[r2SCAN with spin–orbit coupling] cubic BaZrO3 (Pm-3m), holes: thermopower S with 1e+18 carriers/cm³ at 300 K = 741 μV K⁻¹, thermopower S with 1e+19 carriers/cm³ at 300 K = 543 μV K⁻¹, thermopower S with 1e+20 carriers/cm³ at 300 K = 346 μV K⁻¹, thermopower S with 1e+21 carriers/cm³ at 300 K = 160 μV K⁻¹
[DFT-r2SCAN] AlB2-type tantalum diboride (No. 191): electron-phonon coupling parameter λep = 1.12, relative contribution of the three lowest phonon branches to λ = 76 %, superconducting Tc = 15 K, anisotropic Tc = 16 K, superconducting transition temperature from the McMillan formula = 16 K, Allen–Dynes Tc = 18 K
[r2SCAN+U] In2FeTeO8 (No. 65), at a temperature of 600 K: phonon frequency at which cumulative κ_lat reaches 50% of the total = 91 cm^-1, phonon frequency at which cumulative κ_lat reaches 90% of the total = 241 cm^-1
[r2SCAN with spin–orbit coupling] AsTeSe2 (No. 1) (remark: The undoped crystal's own electrons and holes change the coefficient by 10 μV/K or more up to 10¹⁸ per cm³ at 900 K, and the second set's often at heavier doping and lower temperature too. Those values hang on the gap, and on giving electrons and holes the same relaxation time. r2SCAN usually makes a gap too narrow. HSE06 gives these bands a gap of 1.35 eV): intrinsic electrical conductivity in the most conductive direction divided by the relaxation time at 600 K = 0.00081 ×10¹⁸ per Ω m s, intrinsic electrical conductivity in the most conductive direction divided by the relaxation time at 900 K = 0.034 ×10¹⁸ per Ω m s, electrical conductivity divided by relaxation time (undoped, second-best conducting axis, 600 K) = 0.00055 ×10¹⁸ per Ω m s, electrical conductivity divided by relaxation time (undoped, second-best conducting axis, 900 K) = 0.021 ×10¹⁸ per Ω m s, electrical conductivity divided by relaxation time (undoped, third-best conducting axis, 600 K) = 0.00025 ×10¹⁸ per Ω m s, electrical conductivity divided by relaxation time (undoped, third-best conducting axis, 900 K) = 0.011 ×10¹⁸ per Ω m s